DFT results

## HgCu2SiSSe3 (Cm, no. 8), (010) face, 4.0 Å thick film
HSE06 hybrid DFT results
surface energy γ: 0.32 J/m²

## CoSe2 (Fd-3m, no. 227), (001) face, 11.9 Å thick film
GGA-PBEsol results
surface energy γ: 0.47 J/m²

## Zn2SnGeAs4 (I-4), (100) surface, 14.4 Å film
r2SCAN+D3(BJ) results
surface energy γ: 1.05 J/m²

## Cu2MgBa (R-3m, no. 166), (11-20) face, 4.5 Å thick film
SevenNet-l3i5 (machine-learned potential) results
surface energy γ: 0.51 J/m²

## SnSc2N (P6_3/mmc, no. 194), (11-20) face, 8.2 Å thick film
DFT-LDA results
remark: doubtful: it includes the strain energy of another functional's geometry
surface energy γ: 1.76 J/m²

## TaNi5 (C2/m), (100) surface, 15.2 Å film
PET-OMat-S (machine-learned potential) results
surface energy γ: 2.37 J/m²

## CoCu2Sr2O2Se2 (I4/mmm, no. 139), (100) face, 5.8 Å thick film
SevenNet-0 (machine-learned potential) results
surface energy γ: 0.67 J/m²

## NiPdPtMo (P4mm, no. 99), (110) face, 7.7 Å thick film
HSE06 hybrid DFT results
remark: doubtful: it includes the strain energy of another functional's geometry
surface energy γ: 2.28 J/m²

## AlCd2AgSe4 (I-42m, no. 121), (100) face, 12.0 Å thick film
PET-MAD-S 1.6 (machine-learned potential) results
surface energy γ: 0.58 J/m²

## Sn2In (I4/mmm, no. 139), (001) face, 7.4 Å thick film
LDA+SOC results
remark: doubtful: it includes the strain energy of another functional's geometry
surface energy γ: 0.57 J/m²

## SrMg2InGe (I4mm), (100) surface, 4.5 Å film
DFT-LDA results
remark: doubtful: it includes the strain energy of another functional's geometry
surface energy γ: 0.95 J/m²

## Mg3Ba (P6_3/mmc, no. 194), (0001) face, 10.7 Å thick film
GGA-PBEsol results
surface energy γ: 0.51 J/m²

## YScCu2O4 (P-3m1), (11-20) surface, 6.7 Å film
optPBE-vdW results
remark: doubtful: it includes the strain energy of another functional's geometry
surface energy γ: 1.03 J/m²

## IrPTe (Pmn2_1, no. 31), (010) face, 14.7 Å thick film
r2SCAN meta-GGA results
surface energy γ: 1.31 J/m²

## YLaGe3 (Cmcm, no. 63), (001) face, 8.0 Å thick film
DFT-LDA results
remark: doubtful: it includes the strain energy of another functional's geometry
surface energy γ: 1.17 J/m²

## GaMg2Ge (P2_1/m, no. 11), (010) face, 7.9 Å thick film
PET-MAD-S 1.6 (machine-learned potential) results
surface energy γ: 0.81 J/m²

## AlAg2 (P4/nmm, no. 129), (100) face, 7.1 Å thick film
r2SCAN meta-GGA results
surface energy γ: 1.05 J/m²

## AgAuK2O4 (Amm2, no. 38), (010) face, 8.6 Å thick film
MACE-MPA-0 (machine-learned potential) results
surface energy γ: 0.24 J/m²

## CoFe6 (R-3m, no. 166), (0001) face, 17.0 Å thick film
BEEF-vdW results
remark: doubtful: it includes the strain energy of another functional's geometry
surface energy γ: 2.75 J/m²

## ZnMg2S2Se (Cmc2_1, no. 36), (110) face, 18.0 Å thick film
vdW-DF-cx results
remark: doubtful: it includes the strain energy of another functional's geometry
surface energy γ: 0.62 J/m²

## Pb2AlZr5 (I4/mcm, no. 140), (101) face, 9.9 Å thick film
GGA-PBEsol results
surface energy γ: 1.68 J/m²

## AgPdY2 (P4/mmm, no. 123), (110) face, 9.9 Å thick film
HSE06 hybrid DFT results
remark: doubtful: it includes the strain energy of another functional's geometry
surface energy γ: 1.00 J/m²

## Heusler TiCo2Al (Fm-3m), (110) surface, 8.1 Å film
WC results
remark: doubtful: it includes the strain energy of another functional's geometry
surface energy γ: 2.48 J/m²

## Nb5Au (Cmmm), (100) surface, 4.6 Å film
r2SCAN meta-GGA results
surface energy γ: 2.13 J/m²

## Co3Sn4 (R-3m), (0001) surface, 8.8 Å film
r2SCAN meta-GGA results
surface energy γ: 0.76 J/m²

## InCuAg4 (P4/mmm, no. 123), (110) face, 6.3 Å thick film
MACE-MPA-0 (machine-learned potential) results
surface energy γ: 0.71 J/m²

## MnRh2Al (Fm-3m), (110) surface, 4.2 Å film
optB86b-vdW results
remark: doubtful: it includes the strain energy of another functional's geometry
surface energy γ: 2.34 J/m²

## AgSr2Ge2 (C2/m, no. 12), (001) face, 9.8 Å thick film
HISS results
remark: doubtful: it includes the strain energy of another functional's geometry
surface energy γ: 1.05 J/m²

## AgBaSF (P4/nmm, no. 129), (100) face, 12.6 Å thick film
GGA-PBEsol results
surface energy γ: 0.64 J/m²

## W3Ti2 (R-3m, no. 166), (0001) face, 4.6 Å thick film
MACE-MPA-0 (machine-learned potential) results
surface energy γ: 2.64 J/m²

## AuCs2Br7 (I4/mmm, no. 139), (100) face, 8.0 Å thick film
GGA-PBEsol results
surface energy γ: 0.09 J/m²

## SnNi2Sb (Pmmn, no. 59), (001) face, 13.5 Å thick film
SevenNet-0 (machine-learned potential) results
surface energy γ: 0.77 J/m²